First-principles data

Calculations on interstitial Co in amorphous La2Hf2O7 (charge -1, Fermi level at the gap centre, ⟨lowest-energy site⟩ averaged over the simulation cells) with DD-PBE0 on r²SCAN geometries (remark: not checked against measurements; a learned potential made the glass; an electronic state is unsure) yield a formation energy with μ_Co set to the energy of an isolated Co atom of 0.56 eV.

Calculations on atomic N adsorbed on Rh(100) with r²SCAN+rVV10//rev-vdW-DF2 (remark: the same calculation in rev-vdW-DF2 missed its lab check) yield a formation energy w.r.t. NH3(g) + H2(g) of 0.29 eV.

With DFT-HSE06, we obtain for Mo_i migration in wurtzite beryllia (P6_3mc) (path: the lowest for long-range travel within one plane, charge +2) (remark: not checked against measurements) an activation energy for migration of 1.77 eV and an activation volume for migration (positive when the barrier increases with pressure) of -0.9 Å^3.

With DFT-r2SCAN, we obtain for a B–Ge defect pair (B_C–Ge_C) in diamond (carbon) (lowest-energy structure taken separately for each charge) a lowest principal value of the force dipole tensor at defect charge q = 0 (positive when it dilates the crystal) of 27.2 eV, a second-largest principal component of the elastic dipole tensor for charge state 0 (positive if the defect expands the lattice) of 38.6 eV and a largest eigenvalue of the defect force-dipole tensor at charge 0 (positive when the defect expands the lattice) of 38.6 eV.

Calculations on a F–Ti defect pair (F_O–Ti_Hf) in ferroelectric orthorhombic hafnium dioxide (charge +2, spin 1/2, on the O site with 3 Hf at a mean 2.10 Å, about C1 symmetry, nucleus: O with 1 Ti at 1.88 Å and 2 Hf at 2.26 to 2.51 Å, 2.23 Å from the atom with the most spin) with DFT-HSE06 (remark: the electron may be partly the host's own) yield a Fermi contact hyperfine coupling a_iso of ¹⁷O of -51.1 MHz, an A_dip(¹⁷O) (A∥ = A_iso + 2A_dip) of -61.9 MHz, a quadrupolar coupling constant χ of oxygen-17 of -5.45 MHz, an EFG asymmetry parameter η of 0.55, a net spin within the atom's Voronoi cell of 0.387 electrons and a s-orbital spin population in the atom's PAW sphere of 0.009 electrons.

Calculations on an O atom (bonded to 1 Ga and 2 Zn; 3.71 Å from the defect) at an O vacancy holding two H (charge 0; as two H on metals; the missing O was bonded to 2 Ga and 1 Zn; nearest metals Ga at 1.8 Å, Ga at 2.1 Å, Zn at 2.1 Å, Ga at 3.5 Å and Zn at 3.7 Å) in amorphous gallium zinc oxide with an atomic Ga:Zn ratio of 1:1 with HSE06 on r²SCAN geometries (remark: such values missed their lab check; a learned potential made the glass) yield a NQCC C_Q for ¹⁷O of 4.53 MHz.

Calculations on a Ga–Sb defect pair (Ga_Sn–Sb_Sn) in rutile stannic oxide (lowest-energy structure taken separately for each charge) with DD-r²SCAN (remark: the supercell may bias an open shell's anisotropy; not checked against measurements) yield a formation energy shift per percent of tensile biaxial (001) strain, q = +1, at EF = EV of 84 meV/% and a strain derivative of the defect formation energy under uniaxial tension along [100], charge state +1, Fermi level at the VBM of 17 meV/%.

With r²SCAN+rVV10 + harmonic transition-state theory on rescaled rev-vdW-DF2 geometries and vibrations, we obtain for inward migration of N at the NiSi2(111) surface with Si termination (N coverage 5.9 nm⁻² (3 per cell), least strongly bound atom, lowest-energy adsorption site → lowest-energy subsurface site (depth ≤ 2.58 Å), others stay on the surface) (remark: not checked against measurements; the layer reconstructs the surface, and other reconstructions may be lower; a whole plane shifted sideways, so it may depend on the slab's size; the saddle leads to a state with a displaced host atom) a log₁₀[k(200 °C)/s⁻¹] of -3.3, a log₁₀[k(300 °C)/s⁻¹] of -0.5 and a log₁₀[k(400 °C)/s⁻¹] of 1.5.

Calculations on an H atom (neighbours Zn at 1.74 Å (which has 3 O), In at 1.85 Å (4 O); nearest O at 2.65 and 2.78 Å) at interstitial H (charge -1; as H on metal; nearest metals Zn at 1.7 Å, In at 1.9 Å, Zn at 2.8 Å, Zn at 3.0 Å and Zn at 3.4 Å) in amorphous indium zinc oxide with an atomic In:Zn ratio of 2:1 with DFT-r2SCAN (remark: such values missed their lab check, which had only other elements; a learned potential made the glass; usually not the lowest form at this charge; includes a lasting rearrangement of the glass) yield a ²H quadrupolar coupling constant (C_Q) of 0.063 MHz and an EFG asymmetry parameter η of 0.26.

With HSE06 ΔSCF on r²SCAN+rVV10 geometries, we obtain for a Ta atom (in a molecule with no bond to the surface; bonded to 5 N) of intact adsorbed Ta(NMe2)5 on α-cristobalite SiO2(101) surface with 4.9 single silanol groups per nm² (adsorbed at a surface density of 0.61 × 10¹⁴ per cm²) (remark: not checked against measurements; at best metastable, as a reacted form is lower; less sure for a transition metal in a compound) a ΔEB(Ta 4f7/2) relative to Ta bonded to 5 N in gas-phase PDMAT of 0.05 eV.

With harmonic transition-state theory on r²SCAN+rVV10//rev-vdW-DF2, we obtain for the surface reaction CH3CH(CH3)OH* → CH3CH(CH2)OH* + H* over Ir(111) at a Me-amd coverage of 2.5 per nm² (1.61 nm² cell, Me-amd: N,N'-dimethylacetamidinate) (remark: the same calculation in rev-vdW-DF2 missed its lab check on clean surfaces' barriers; may be too fast, as any rise to the separated fragments isn't counted) a log10(kf/s⁻¹) at 200 °C of 3.2, a log10(kf/s⁻¹) at 300 °C of 4.8 and a log10(kf/s⁻¹) at 400 °C of 5.8.

Calculations on AlFI2* dissociation to AlFI* + I* on the (110) face of Al-terminated D0₂₃ (ZrAl3-type) ZrAl3 with harmonic transition-state theory on r²SCAN+rVV10//rev-vdW-DF2 (remark: the same calculation in rev-vdW-DF2 missed its lab check on barriers) yield a log10(kf/s⁻¹) at 200 °C of 11.3, a log10(kf/s⁻¹) at 300 °C of 11.5, a log10(kf/s⁻¹) at 400 °C of 11.6, a lg(k_rev/s⁻¹) at 300 °C, site-normalised, unit coverages of 11.7 and a log₁₀ of the surface reaction probability per collision from the gas phase at 300 °C of 0.0.

With binary-encounter-Bethe (BEB) theory on Hartree-Fock orbitals with an ωB97M-V threshold, we obtain for gaseous In(NEtMe)3 (name: tris(ethylmethylamido)indium) (remark: this method missed its lab check) a total electron ionization (EI) cross-section maximum of 34.8 Å².

Calculations on the surface step MoO2Br2* + Si* ⟶ MoO2Br* + SiBr* on Mo5Si3(110) terminated by Si with optB88-vdW//rev-vdW-DF2 (remark: this method puts whole depositions too far uphill) yield a reaction energy relative to isolated adsorbed species, without coadsorbate interactions of -0.62 eV.

Calculations on an O atom (bonded to 1 In and 2 Ga; 2.90 Å from the defect) at an O vacancy (charge +2; the missing O was bonded to 1 In and 2 Ga; nearest metals Ga at 2.1 Å, In at 2.1 Å, Ga at 2.6 Å, Ga at 3.0 Å and In at 3.5 Å) in amorphous multicomponent oxide with In, Ga and Zn cations in a mole ratio of 1:4:1 with DFT-r2SCAN (remark: not checked against measurements; a learned potential made the glass; without the cell's charged background, about 0.2 eV higher per unit of positive charge; with the core hole its sign may differ) yield an initial-state O 1s core-level shift (CLS) from the mean O binding energy in the defect-free film of 0.22 eV and an initial-state oxygen 1s core-electron binding energy minus that of the same atom without the defect of -0.04 eV.

With binary-encounter-Bethe (BEB) theory on G0W0 levels//ωB97X-D3(BJ), we obtain for gaseous RuH2(PF3)4 (name: dihydridotetrakis(trifluorophosphine)ruthenium) (remark: not checked against measurements) a total electron ionization (EI) cross-section maximum of 29.3 Å² and a peak position of the electron-impact ionization cross section of 104 eV.

Calculations on interstitial O near the monoclinic ZrO2(001)/amorphous SiO2 interface (3.6 Å into the monoclinic ZrO2 from interface 1, bonded to 1 O + 3 Zr at charge +2, bonded to 3 Zr at charge -2) with DFT-r2SCAN (remark: one site in one model; a metastable level in HSE06; includes a wider rearrangement of the stack; the defect moves or rebonds away from this site; its depth differs with its charge; the same calculation in HSE06 missed its lab check) yield a trap energy above the monoclinic ZrO2 valence band, -1/-2 transition of 0.15 eV.

Calculations on a Sn–Cr defect pair (Sn_Si–Cr_i) in c-silicon (charge +1, spin 5/2, about C2v symmetry, nucleus: Si with 4 Si at 2.33 to 2.42 Å and 1 Cr at 2.48 Å, 2.48 Å from the atom with the most spin, mean of 2 alike) with PBEsol on HSE06 geometries yield a net spin within the atom's Voronoi cell of 0.128 electrons.

With optB88-vdW on rev-vdW-DF2 geometries, we obtain for an ordered monolayer of the carboxylic acid C12H22O2 (R-COOH → RCOO* + H*, R = undec-10-enyl, H* on a surface anion) on bare wurtzite ZnO(10-10) (3.98 × 10¹⁴ molecules/cm², 2 per cell) (remark: this kind of calculation missed its lab check; such changes were mostly too negative) a ΔWF upon coating (vacuum-level offset, band bending not included) of -0.21 eV.

With HSE06 on r²SCAN geometries, we obtain for an extra Zr atom in amorphous InGaZnO4 (Fermi level at mid-gap) (remark: not checked against measurements; a learned potential made the glass; the cell was lower at charge +3, which isn't counted) an equilibrium charge state of 4 e.

With HSE06//r²SCAN+rVV10, we obtain for partially F-exchanged GaN(10-10) (2.0 NH2 per nm² replaced by F), originally with one NH2 on each top Ga and one H on each top N (0.99 nm² surface cell) a HOMO level of the slab's upper half relative to vacuum of -6.60 eV and a lowest unoccupied eigenvalue of the upper half of the slab, aligned to the vacuum level of -2.78 eV.

With DFT-HSE06, we obtain for F substituting for O in a stack of a-HfO2 and a-SiO2 between TiN(001) electrodes, with 1.7 extra O per nm² (9.0 Å from the electrode's outer plane at interface 2 (with the amorphous SiO2) and 1.8 Å from the boundary between the oxides, in the amorphous SiO2, at a site bonded to 2 Si, 8.6×10¹³ per cm²) (remark: one site in one model) a charge state at the electrode Fermi level of 1 e, a ΔN_Bader of the electrode due to the defect (positive for electrons gained) of 0.47, a nearest-neighbour distance of the F atom (F–Si) of 1.630 angstrom and a charge state of the F atom by Bader charge partitioning of -0.88 e.

Calculations on an O atom (bonded to 2 Ga and 1 Zn; 3.83 Å from the defect) at an O vacancy (charge 0; the missing O was bonded to 2 Ga and 1 Zn; nearest metals Zn at 1.6 Å, Ga at 1.7 Å, Ga at 1.7 Å, Ga at 3.2 Å and Ga at 3.7 Å) in amorphous Ga-Zn oxide (Ga:Zn = 5:1) with DFT-r2SCAN (remark: such values missed their lab check; a learned potential made the glass) yield a NQCC C_Q for ¹⁷O of 5.41 MHz and an EFG asymmetry parameter η of 0.39.

With DD-PBE0 on HSE06 geometries, we obtain for Ti on Al's site next to interstitial H in wurtzite AlN (P63mc) (charge +1, spin 1/2, about Cs symmetry, nucleus: Ti with 4 N at 1.94 to 2.14 Å, part of the defect and with the most spin) (remark: not checked against measurements; this charge is never the stable one) a CQ(⁴⁷Ti) of -32.2 MHz.

With DFT-r2SCAN, we obtain for a Zr–Zr defect pair (Zr_Sc–Zr_Sc) in cubic scandium(III) oxide (charge state -2, at the Sc site coordinated by 6 O at 2.08–2.16 Å) (remark: such values missed their lab check) an initial-state O 1s BE shift vs. pristine bulk (one atom, 1.4 Å from defect center) of -0.01 eV, an initial-state O 1s BE shift vs. pristine bulk (one atom, 2.6 Å from defect center) of -0.29 eV, an average initial-state O 1s core-level shift (CLS, binding-energy scale) from pristine bulk for 2 atoms in the shell 2.8 Å from the defect center, lower in value of the shell's 2 environments of -0.28 eV, an O 1s BE(defective) − BE(pristine), initial state only, single atom, higher-valued of 2 kinds of site at 2.8 Å from the defect centre of -0.20 eV, an O 1s binding-energy shift from the defect-free crystal in the initial-state approximation (average of 2 atoms 2.9 Å from the defect center) of -0.37 eV and an initial-state O 1s BE shift vs. pristine bulk (one atom, 3.2 Å from defect center) of -0.31 eV.

Calculations on an In atom (bonded to 6 O; 3.70 Å from the defect) at an O vacancy (charge +2; the missing O was bonded to 2 In, 1 Ga and 1 Zn; nearest metals Ga at 2.0 Å, In at 2.1 Å, Zn at 2.2 Å, In at 2.2 Å and In at 3.4 Å) in amorphous multicomponent oxide with In, Ga and Zn cations in a mole ratio of 3:2:1 with DFT-r2SCAN (remark: not checked against measurements; a learned potential made the glass; without the cell's charged background, about 0.2 eV higher per unit of positive charge; with the core hole its sign may differ) yield an initial-state In 1s core-level shift (CLS) from the mean In binding energy in the defect-free film of -0.46 eV and an initial-state indium 1s core-electron binding energy minus that of the same atom without the defect of -0.13 eV.

With HSE06 ΔSCF on r²SCAN geometries, we obtain for a Ga atom (neighbours O at 1.87, 1.87 and 1.93 Å; H at 1.55 Å; nearest metal Zn at 2.80 Å; 1.55 Å from the defect) at an O vacancy holding two H (charge 0; as two H on metals; the missing O was bonded to 2 Ga and 1 Zn; nearest metals Ga at 1.7 Å, Ga at 1.9 Å, Zn at 2.0 Å, Zn at 3.0 Å and Ga at 3.1 Å) in amorphous gallium zinc oxide with an atomic Ga:Zn ratio of 2:1 (remark: not checked against measurements; a learned potential made the glass) a ΔEB(Ga 2p) with respect to the pristine-film Ga average of -0.27 eV.

With ωB97M-V//ωB97X-D3(BJ), we obtain for gaseous Zr(OMe)3(NHMe2) (name: (dimethylamine)trimethoxozirconium) (remark: not checked against measurements) an adiabatic ionization energy (AIE) of 4.14 eV.

With ωB97M-V/SMD//B3LYP-D4, we obtain for the first transition state in the aqueous cleavage of the Si-Si bond of Si(OH)-Si across the dimer of a nine-atom cage cut from Si(100) and capped with H (a cluster model of silicon) by F⁻ (3 further explicit waters, etchant at 1 mol/L, associative path; at this point: Si-F forms) a net atomic charge of the silicon centre from intrinsic atomic orbitals of 0.72 e, an IAO partial charge of the leaving silicon atom of 0.00 e and a WBI of the forming Si–F bond of 0.20.

Calculations on an O atom (bonded to 1 Al at 1.75 Å and 1 Zr at 1.94 Å with an angle of 177°; 1.5 Å from the defect's centre; 0.4 Å into the amorphous Al2O3 from the interface) at an O vacancy (charge +2; 0.5 Å into the amorphous Al2O3 from the interface) in a stack of a-ZrO2-coated a-Al2O3 with PBEsol ΔSCF on HSE06 geometries (remark: atoms' shifts narrowly missed their lab check; one small model of the interface; includes a wider rearrangement of the stack; includes this model's interface dipole; not converged with the cell's size) yield a ΔEB(O 1s) referenced to the average line position inside the a-ZrO2 layer without the defect of 0.45 eV and an initial-state term of the O 1s XPS chemical shift, measured from the mean peak position within the amorphous ZrO2 layer of the model without the defect of 0.13 eV.

Calculations on polar orthorhombic (Pca21) ZrO2 with Y on 3.12% of the cation sites and Cl on 1.56% of the anion sites (fully relaxed (zero stress), one Zr31YO63Cl SQS realization, single ferroelectric domain, Voigt axes 1 ∥ long lattice vector and 3 ∥ P counted from fluorite) with r²SCAN+rVV10 yield a frozen-ion piezoelectric constant e33 of 0.63 C m⁻², an e33 (internal-strain contribution) of -2.32 C m⁻² and an elastic stiffness coefficient C33, clamped-ion contribution of 411 GPa.

Calculations on C replacing Si at the N-terminated wurtzite AlN(000-1)/C54 TiSi2(001) coincidence interface (solute density one per 0.79 nm², 4:9 coincidence cell, 0.1° rotation, AlN strained by 2.5% and 1.9%, cell setting with a shortest and c longest) with DFT-PBEsol (remark: not checked against measurements; an idealized interface, with no sites tried inside the AlN; a lower, rearranged form isn't counted; the solute relaxes over 1 Å off that site) yield a segregation energy from its most stable form, off the lattice sites beside an empty Si site, in bulk TiSi2 (negative if bound) (most stable site) of -2.03 eV.